First-principles data

We ran a dielectric-dependent hybrid with spin–orbit coupling on the β-(AlxGa1−x)2O3 (x = 0.625)–β-Al1.25In0.25Ga0.5O3 heterointerface on β-Al0.5Ga1.5O3(001) and found that its electron barrier from the first layer into the second layer is -0.489 eV, its calculated Eg(first layer) is 6.49 eV and its calculated Eg(second layer) is 6.00 eV. We ran HSE06 with spin–orbit coupling on the AlxGa1−xAs (x = 0.8125)–GaAs1−xSbx (x = 0.3125) heterointerface on GaAs(001) and found that its electron barrier from the first layer into the second layer is -0.105 eV, its hole barrier from the first layer into the second layer is -0.954 eV, its calculated Eg(first layer) is 1.97 eV and its calculated Eg(second layer) is 0.909 eV. We ran HSE06 with spin–orbit coupling on Ge/Zn0.875Mg0.125S0.375Se0.625 on Ge(110) (remark: this method failed a lab check: barrier for electrons) and found that its electron barrier from the first layer into the second layer is 0.0614 eV. We ran HSE06 with spin–orbit coupling on the AlxGa1−xAs (x = 0.0625)–GaAs heterointerface on GaAs(001) and found that its electron barrier from the first layer into the second layer is -0.0318 eV, its hole barrier from the first layer into the second layer is -0.0374 eV, its calculated Eg(first layer) is 1.37 eV and its calculated Eg(second layer) is 1.30 eV. We ran HSE06 with spin–orbit coupling on the InAs1−xPx (x = 0.8125)–InxAl1−xAs (x = 0.6875) heterointerface on InP(001) and found that its electron barrier from the first layer into the second layer is 0.0568 eV, its hole barrier from the first layer into the second layer is -0.220 eV, its calculated Eg(first layer) is 1.17 eV and its calculated Eg(second layer) is 1.00 eV. When the HgxMg1−xS (x = 0.6875)–HgxZn1−xS (x = 0.6875) heterointerface on MgS0.3125Se0.6875(001) is calculated with HSE06 with spin–orbit coupling, the electron barrier from the first layer into the second layer is -0.146 eV, the hole barrier from the first layer into the second layer is -0.205 eV, the calculated Eg(first layer) is 1.33 eV and the calculated Eg(second layer) is 0.981 eV. We ran HSE06 with spin–orbit coupling on Zn0.125Cd0.875Te/Hg0.5625Mg0.4375S0.125Se0.125Te0.75 on Zn0.25Cd0.75Te(001) and found that its electron barrier from the first layer into the second layer is -0.522 eV, its hole barrier from the first layer into the second layer is 0.0851 eV, its calculated Eg(first layer) is 1.30 eV and its calculated Eg(second layer) is 0.867 eV. When the InAs–InxGa1−xAs (x = 0.4375) heterointerface on InP(001) is calculated with HSE06 with spin–orbit coupling, the electron barrier from the first layer into the second layer is 0.181 eV, the hole barrier from the first layer into the second layer is 0.128 eV, the calculated Eg(first layer) is 0.319 eV and the calculated Eg(second layer) is 0.627 eV. We ran HSE06 with spin–orbit coupling on the InxAl1−xAs (x = 0.5)–GaAs1−xSbx (x = 0.75) heterointerface on InP(110) and found that its electron barrier from the first layer into the second layer is 0.176 eV, its hole barrier from the first layer into the second layer is -0.926 eV, its calculated Eg(first layer) is 1.42 eV and its calculated Eg(second layer) is 0.669 eV. When the InxGa1−xP (x = 0.625)–AlP1−xSbx (x = 0.625) heterointerface on InP(001) is calculated with HSE06 with spin–orbit coupling, the electron barrier from the first layer into the second layer is 0.377 eV, the hole barrier from the first layer into the second layer is -0.328 eV, the calculated Eg(first layer) is 1.33 eV and the calculated Eg(second layer) is 1.38 eV. We ran a dielectric-dependent hybrid with spin–orbit coupling on the KTaxNb1−xO3 (x = 0.5)–LaxY1−xScO3 (x = 0.5) heterointerface on KNbO3(001) (remark: this method failed a lab check: barrier for electrons) and found that its electron barrier from the first layer into the second layer is 2.97 eV. When the InxGa1−xSb (x = 0.1875)–InxAl1−xSb (x = 0.0625) heterointerface on InAs(001) is calculated with HSE06 with spin–orbit coupling, the electron barrier from the first layer into the second layer is 0.474 eV, the hole barrier from the first layer into the second layer is 0.453 eV, the calculated Eg(first layer) is 0.439 eV and the calculated Eg(second layer) is 1.37 eV. We ran HSE06 with spin–orbit coupling on the ZnxCd1−xSe (x = 0.375)–Zn0.25Cd0.1875Mg0.5625S0.375Se0.625 heterointerface on InP(001) and found that its electron barrier from the first layer into the second layer is 0.645 eV, its hole barrier from the first layer into the second layer is 0.584 eV, its calculated Eg(first layer) is 1.62 eV and its calculated Eg(second layer) is 2.85 eV. We ran HSE06 with spin–orbit coupling on the AlxGa1−xN (x = 0.125)–AlxGa1−xN (x = 0.6875) heterointerface on GaN(0001) and found that its electron barrier from the first layer into the second layer is 0.683 eV, its calculated Eg(first layer) is 3.47 eV and its calculated Eg(second layer) is 4.45 eV. When the InxAl1−xAs (x = 0.5)–InAs1−xPx (x = 0.375) heterointerface on InP(001) is calculated with HSE06 with spin–orbit coupling, the electron barrier from the first layer into the second layer is -0.519 eV, the hole barrier from the first layer into the second layer is -0.214 eV, the calculated Eg(first layer) is 1.43 eV and the calculated Eg(second layer) is 0.697 eV. When the In0.25Al0.1875Ga0.5625As–In0.1875Al0.3125Ga0.5As0.75Sb0.25 heterointerface on GaAs(001) is calculated with HSE06 with spin–orbit coupling, the electron barrier from the first layer into the second layer is 0.226 eV, the hole barrier from the first layer into the second layer is -0.367 eV, the calculated Eg(first layer) is 1.26 eV and the calculated Eg(second layer) is 1.12 eV. When CdS0.4375Te0.5625/CdSe0.8125Te0.1875 on Hg0.4375Zn0.5625Te(001) is calculated with HSE06 with spin–orbit coupling, the electron barrier from the first layer into the second layer is -0.235 eV, the hole barrier from the first layer into the second layer is 0.152 eV, the calculated Eg(first layer) is 1.26 eV and the calculated Eg(second layer) is 1.17 eV. We ran HSE06 with spin–orbit coupling on the AlAs1−xSbx (x = 0.75)–AlAs1−xSbx (x = 0.25) heterointerface on AlAs0.5Sb0.5(110) and found that its electron barrier from the first layer into the second layer is 0.0248 eV, its hole barrier from the first layer into the second layer is 0.405 eV, its calculated Eg(first layer) is 1.14 eV and its calculated Eg(second layer) is 1.57 eV. We ran HSE06 with spin–orbit coupling on AlN/Al0.5625Ga0.4375N on AlN(0001) and found that its electron barrier from the first layer into the second layer is -0.743 eV, its calculated Eg(first layer) is 5.64 eV and its calculated Eg(second layer) is 4.54 eV. We ran HSE06 with spin–orbit coupling on the ZnxCd1−xSe (x = 0.4375)–Cd0.375Mg0.625S0.125Se0.6875Te0.1875 heterointerface on InP(001) and found that its electron barrier from the first layer into the second layer is 0.473 eV, its hole barrier from the first layer into the second layer is 0.0334 eV, its calculated Eg(first layer) is 1.68 eV and its calculated Eg(second layer) is 2.19 eV. When the AlSb–AlAs1−xSbx (x = 0.8125) heterointerface on Al0.125Ga0.875Sb(001) is calculated with HSE06 with spin–orbit coupling, the electron barrier from the first layer into the second layer is -0.125 eV, the hole barrier from the first layer into the second layer is 0.0887 eV, the calculated Eg(first layer) is 1.47 eV and the calculated Eg(second layer) is 1.43 eV. When GaSb/Hg0.4375Cd0.5625S0.6875Te0.3125 on InAs(110) is calculated with HSE06 with spin–orbit coupling (remark: this method failed a lab check: barrier for electrons), the electron barrier from the first layer into the second layer is -0.890 eV. We ran HSE06 with spin–orbit coupling on the InxAl1−xP (x = 0.0625)–GaP heterointerface on Al0.5625Ga0.4375P(001) and found that its electron barrier from the first layer into the second layer is 0.523 eV, its hole barrier from the first layer into the second layer is -0.523 eV, its calculated Eg(first layer) is 2.18 eV and its calculated Eg(second layer) is 2.18 eV. When the In0.0625Al0.125Ga0.8125As0.75P0.25–In0.5625Ga0.4375As0.8125P0.1875 heterointerface on GaAs(001) is calculated with HSE06 with spin–orbit coupling, the electron barrier from the first layer into the second layer is -0.467 eV, the hole barrier from the first layer into the second layer is -0.248 eV, the calculated Eg(first layer) is 1.60 eV and the calculated Eg(second layer) is 0.889 eV. When Al0.1875Ga0.8125N/In0.1875Ga0.8125N on Al0.1875Ga0.8125N(0001) is calculated with HSE06 with spin–orbit coupling, the electron barrier from the first layer into the second layer is -0.767 eV, the calculated Eg(first layer) is 3.60 eV and the calculated Eg(second layer) is 2.39 eV. When the In0.1875Ga0.8125As0.1875P0.8125–Al0.25Ga0.75P0.5Sb0.5 heterointerface on GaAs(001) is calculated with HSE06 with spin–orbit coupling, the electron barrier from the first layer into the second layer is 0.00360 eV, the hole barrier from the first layer into the second layer is -0.597 eV, the calculated Eg(first layer) is 1.87 eV and the calculated Eg(second layer) is 1.27 eV. We ran HSE06 with spin–orbit coupling on GaAs0.75Sb0.25/AlAs0.5625Sb0.4375 on In0.8125Ga0.1875P(001) and found that its electron barrier from the first layer into the second layer is 0.371 eV, its hole barrier from the first layer into the second layer is 0.303 eV, its calculated Eg(first layer) is 0.789 eV and its calculated Eg(second layer) is 1.46 eV. When the In0.3125Al0.6875As0.0625P0.9375–In0.625Al0.3125Ga0.0625As0.1875P0.8125 heterointerface on AlAs0.75P0.25(001) is calculated with HSE06 with spin–orbit coupling, the electron barrier from the first layer into the second layer is 0.175 eV, the hole barrier from the first layer into the second layer is -0.354 eV, the calculated Eg(first layer) is 2.14 eV and the calculated Eg(second layer) is 1.96 eV. We ran HSE06 with spin–orbit coupling on the Si1−xGex (x = 0.8125)–Si1−xGex (x = 0.5) heterointerface on Si0.5Ge0.5(001) and found that its electron barrier from the first layer into the second layer is -0.173 eV, its hole barrier from the first layer into the second layer is 0.329 eV, its calculated Eg(first layer) is 0.812 eV and its calculated Eg(second layer) is 0.968 eV. We ran a dielectric-dependent hybrid with spin–orbit coupling on the SrSnO3–SrZrO3 heterointerface on SrZrO3(001) (remark: this method failed a lab check: barrier for electrons) and found that its electron barrier from the first layer into the second layer is 1.97 eV. When the InAs1−xPx (x = 0.0625)–InxGa1−xSb (x = 0.1875) heterointerface on GaSb(001) is calculated with HSE06 with spin–orbit coupling, the electron barrier from the first layer into the second layer is 0.768 eV, the hole barrier from the first layer into the second layer is -0.646 eV, the calculated Eg(first layer) is 0.303 eV and the calculated Eg(second layer) is 0.425 eV. When the InxGa1−xN (x = 0.0625)–AlxGa1−xN (x = 0.5625) heterointerface on GaN(0001) is calculated with HSE06 with spin–orbit coupling, the electron barrier from the first layer into the second layer is 0.826 eV, the calculated Eg(first layer) is 2.96 eV and the calculated Eg(second layer) is 4.22 eV.